First-principles data

According to r²SCAN shifted to the HSE06 gap, K₂NbO₂F₃ in Pnma has a refractive index extrapolated to infinite wavelength of 1.66, a high-frequency dielectric constant of 2.74, a refractive index at 589 nm of 1.68, a birefringence Δn at long wavelengths of 0.102, a 589 nm birefringence of 0.112 and a νd of 35.
At the r²SCAN+U+rVV10 shifted to the HSE06 gap level, K₂MoBr₅Cl in C2 shows a refractive index extrapolated to infinite wavelength of 2.07, a high-frequency dielectric constant of 4.30, a refractive index at 589 nm of 2.07, a birefringence Δn at long wavelengths of 0.200, a 589 nm birefringence of 0.155 and an E_onset (direct absorption, α = 1/μm) of 1.38 eV.
At the r²SCAN+rVV10 shifted to the HSE06 gap level, barium plutonium chloride (BaPuCl₄) in C2/c shows a refractive index extrapolated to infinite wavelength of 1.99, a high-frequency dielectric constant of 3.97, a refractive index at 589 nm of 2.17, a birefringence Δn at long wavelengths of 0.338, a 589 nm birefringence of 0.666 and an E_onset (direct absorption, α = 1/μm) of 1.69 eV.
At the r²SCAN+rVV10 shifted to the HSE06 gap level, rubidium lead zinc sulfide (Rb₂PbZn₂S₄) in C2/m shows a refractive index extrapolated to infinite wavelength of 2.31, a high-frequency dielectric constant of 5.34, a refractive index at 589 nm of 2.45, a birefringence Δn at long wavelengths of 0.102, a 589 nm birefringence of 0.124 and an E_onset (direct absorption, α = 1/μm) of 3.10 eV.
According to r²SCAN+rVV10 shifted to the HSE06 gap, potassium thallium uranium telluride (KTl₃U₂Te₆) in C2/m has a refractive index extrapolated to infinite wavelength of 3.06, a high-frequency dielectric constant of 9.34, a refractive index at 589 nm of 2.98, a birefringence Δn at long wavelengths of 0.405, a 589 nm birefringence of 1.456 and an E_onset (direct absorption, α = 1/μm) of 1.24 eV.
At the r²SCAN+rVV10 shifted to the HSE06 gap level, Ba3PoSe2 in P-3m1 shows a refractive index extrapolated to infinite wavelength of 2.31, a high-frequency dielectric constant of 5.33, a refractive index at 589 nm of 2.51, a birefringence Δn at long wavelengths of 0.006, a 589 nm birefringence of 0.017 and an E_onset (direct absorption, α = 1/μm) of 2.48 eV.
According to r²SCAN shifted to the HSE06 gap + SOC, AgBi₂Se₃Cl in P2₁/m has a refractive index extrapolated to infinite wavelength of 3.85, a high-frequency dielectric constant of 14.8, a refractive index at 589 nm of 4.78, a birefringence Δn at long wavelengths of 0.742, a 589 nm birefringence of 1.054 and an E_onset (direct absorption, α = 1/μm) of 1.11 eV.
At the r²SCAN+rVV10 shifted to the HSE06 gap level, C28H24O4S4 in P-1 shows a refractive index extrapolated to infinite wavelength of 1.85, a high-frequency dielectric constant of 3.43, a refractive index at 589 nm of 1.92, a birefringence Δn at long wavelengths of 0.305, a 589 nm birefringence of 0.362 and a νd of 17.
According to r²SCAN shifted to the HSE06 gap, strontium metaphosphate (SrP₂O₆) in C2/c has a refractive index extrapolated to infinite wavelength of 1.57, a high-frequency dielectric constant of 2.46, a refractive index at 589 nm of 1.58, a birefringence Δn at long wavelengths of 0.031, a 589 nm birefringence of 0.032 and a νd of 81. Measurements on SrP2O6 (amorphous) find a refractive index of 1.5614 (at 546 nm).
At the r²SCAN shifted to the HSE06 gap level, beta-bismuth tetratitanate shows a refractive index extrapolated to infinite wavelength of 2.36, a high-frequency dielectric constant of 5.56, a refractive index at 589 nm of 2.45, a birefringence Δn at long wavelengths of 0.112, a 589 nm birefringence of 0.132 and a νd of 20.
According to r²SCAN shifted to the HSE06 gap, NaCu₂H₃S₂O₁₀ in C2/m has a refractive index extrapolated to infinite wavelength of 1.67, a high-frequency dielectric constant of 2.79, a refractive index at 589 nm of 1.69, a birefringence Δn at long wavelengths of 0.114, a 589 nm birefringence of 0.129 and a νd of 43. When NaCu2H3S2O10 (C2/m) is measured, the refractive index is 1.656 (natrochalcite, at 589 nm).
According to r²SCAN+rVV10 shifted to the HSE06 gap, C₁₃H₈AuN₃S₂ in C2 has a refractive index extrapolated to infinite wavelength of 2.00, a high-frequency dielectric constant of 3.98, a refractive index at 589 nm of 2.09, a birefringence Δn at long wavelengths of 0.314, a 589 nm birefringence of 0.364 and a νd of 13.
According to r²SCAN+rVV10 shifted to the HSE06 gap, C₇H₁₁NO₃S in Cc has a refractive index extrapolated to infinite wavelength of 1.65, a high-frequency dielectric constant of 2.72, a refractive index at 589 nm of 1.66, a birefringence Δn at long wavelengths of 0.025, a 589 nm birefringence of 0.026 and a νd of 70.
At the r²SCAN+U shifted to the HSE06 gap level, calcium lanthanum cobalt oxide (CaLa₂CoO₆) in P1̄ shows a refractive index extrapolated to infinite wavelength of 2.26, a high-frequency dielectric constant of 5.09, a refractive index at 589 nm of 2.36, a birefringence Δn at long wavelengths of 0.056, a 589 nm birefringence of 0.062 and a νd of 14.
At the r²SCAN+U shifted to the HSE06 gap level, potassium lead hexanitronickelate(II) (K₂PbNi(NO₂)₆) in Fm3̄ shows a refractive index extrapolated to infinite wavelength of 1.77, a high-frequency dielectric constant of 3.13, a refractive index at 589 nm of 1.81, a νd of 23, an E_onset (direct absorption, α = 1/μm) of 3.38 eV and a calculated absorption edge offset above Eg of 0.13 eV.
According to r²SCAN+rVV10 shifted to the HSE06 gap, calcium indium telluride (CaIn₂Te₄) in I422 has a refractive index extrapolated to infinite wavelength of 2.99, a high-frequency dielectric constant of 8.94, a refractive index at 589 nm of 3.61, a birefringence Δn at long wavelengths of 0.353, a 589 nm birefringence of 0.532 and an E_onset (direct absorption, α = 1/μm) of 2.16 eV.
According to r²SCAN shifted to the HSE06 gap, CaLa2Cu2O7 in I4/mmm has a refractive index extrapolated to infinite wavelength of 2.98, a high-frequency dielectric constant of 8.88, a refractive index at 589 nm of 4.42, a birefringence Δn at long wavelengths of 0.165, a 589 nm birefringence of 1.098 and an E_onset (direct absorption, α = 1/μm) of 2.16 eV.
According to r²SCAN+U shifted to the HSE06 gap, Na2Co2TeO6 in C2/m has a refractive index extrapolated to infinite wavelength of 1.83, a high-frequency dielectric constant of 3.35, a refractive index at 589 nm of 1.87, a birefringence Δn at long wavelengths of 0.130, a 589 nm birefringence of 0.144 and a νd of 32.
At the r²SCAN+U shifted to the HSE06 gap level, strontium tin vanadium oxide (Sr₂SnVO₆) in P2₁/c shows a refractive index extrapolated to infinite wavelength of 2.06, a high-frequency dielectric constant of 4.25, a refractive index at 589 nm of 2.13, a birefringence Δn at long wavelengths of 0.052, a 589 nm birefringence of 0.051 and a νd of 16.
At the r²SCAN shifted to the HSE06 gap level, magnesium scandium niobium nitride (Mg₂ScNbN₄) in P2/m shows a refractive index extrapolated to infinite wavelength of 2.90, a high-frequency dielectric constant of 8.41, a refractive index at 589 nm of 3.24, a birefringence Δn at long wavelengths of 0.320, a 589 nm birefringence of 0.432 and an E_onset (direct absorption, α = 1/μm) of 1.62 eV.
According to r²SCAN shifted to the HSE06 gap, orthorhombic erbium pentaphosphate has a refractive index extrapolated to infinite wavelength of 1.61, a high-frequency dielectric constant of 2.60, a refractive index at 589 nm of 1.62, a birefringence Δn at long wavelengths of 0.022, a 589 nm birefringence of 0.023 and a νd of 82.
At the r²SCAN+U shifted to the HSE06 gap level, titanium vanadium oxide (TiVO₄) in I4₁md shows a refractive index extrapolated to infinite wavelength of 2.53, a high-frequency dielectric constant of 6.39, a refractive index at 589 nm of 2.71, a birefringence Δn at long wavelengths of 0.011, a 589 nm birefringence of 0.029 and an E_onset (direct absorption, α = 1/μm) of 2.39 eV.
At the r²SCAN+U shifted to the HSE06 gap level, titanium sesquioxide (Ti₂O₃) in Cc shows a refractive index extrapolated to infinite wavelength of 2.35, a high-frequency dielectric constant of 5.51, a refractive index at 589 nm of 2.90, a birefringence Δn at long wavelengths of 0.076, a 589 nm birefringence of 0.324 and an E_onset (direct absorption, α = 1/μm) of 2.04 eV. In the lab, Ti2O3 (R-3c) shows an electronic permittivity of 31.2 (in the basal plane, IR reflectance oscillator fit).
At the r²SCAN shifted to the HSE06 gap level, LaCm(PO4)2 in I-4m2 shows a refractive index extrapolated to infinite wavelength of 1.74, a high-frequency dielectric constant of 3.03, a refractive index at 589 nm of 1.76, a birefringence Δn at long wavelengths of 0.068, a 589 nm birefringence of 0.071 and a νd of 71.
According to r²SCAN shifted to the HSE06 gap, Rb2CrAgH6 in P-3m1 has a refractive index extrapolated to infinite wavelength of 1.83, a high-frequency dielectric constant of 3.36, a refractive index at 589 nm of 1.91, a birefringence Δn at long wavelengths of 0.260, a 589 nm birefringence of 0.330 and a νd of 15.
At the r²SCAN+U shifted to the HSE06 gap level, Rb2Li2CoO4 in P-1 shows a refractive index extrapolated to infinite wavelength of 1.82, a high-frequency dielectric constant of 3.32, a refractive index at 589 nm of 1.90, a birefringence Δn at long wavelengths of 0.099, a 589 nm birefringence of 0.121 and a νd of 13.
At the r²SCAN shifted to the HSE06 gap level, Ba2SnF8 in C2/m shows a refractive index extrapolated to infinite wavelength of 1.46, a high-frequency dielectric constant of 2.12, a refractive index at 589 nm of 1.46, a birefringence Δn at long wavelengths of 0.027, a 589 nm birefringence of 0.028 and a νd of 87.
According to r²SCAN shifted to the HSE06 gap, niobium ruthenium silicide (Nb₂Ru₃Si₂) in R3m has a refractive index extrapolated to infinite wavelength of 4.75, a high-frequency dielectric constant of 22.6, a refractive index at 589 nm of 6.46, a birefringence Δn at long wavelengths of 0.092, a 589 nm birefringence of 0.435 and an E_onset (direct absorption, α = 1/μm) of 1.24 eV.
At the r²SCAN shifted to the HSE06 gap level, LiAgGeF₆ in P3̄1c shows a refractive index extrapolated to infinite wavelength of 1.46, a high-frequency dielectric constant of 2.14, a refractive index at 589 nm of 1.47, a birefringence Δn at long wavelengths of 0.002, a 589 nm birefringence of 0.002 and a νd of 75.
According to r²SCAN shifted to the HSE06 gap, strontium ruthenium vanadium oxide (SrRuVO₆) in P3 has a refractive index extrapolated to infinite wavelength of 2.33, a high-frequency dielectric constant of 5.42, a refractive index at 589 nm of 2.51, a birefringence Δn at long wavelengths of 0.379, a 589 nm birefringence of 0.524 and an E_onset (direct absorption, α = 1/μm) of 2.64 eV.
According to r²SCAN shifted to the HSE06 gap + SOC, francium sodium scandium fluoride (Fr₂NaScF₆) in Fm3̄m has a refractive index extrapolated to infinite wavelength of 1.56, a high-frequency dielectric constant of 2.43, a refractive index at 589 nm of 1.57, a νd of 77, an E_onset (direct absorption, α = 1/μm) of 8.35 eV and a calculated absorption edge offset above Eg of 0.04 eV.
At the r²SCAN shifted to the HSE06 gap level, silver mercury aluminum fluoride (AgHgAlF₆) in P3̄1c shows a refractive index extrapolated to infinite wavelength of 1.57, a high-frequency dielectric constant of 2.47, a refractive index at 589 nm of 1.59, a birefringence Δn at long wavelengths of 0.045, a 589 nm birefringence of 0.048 and a νd of 31.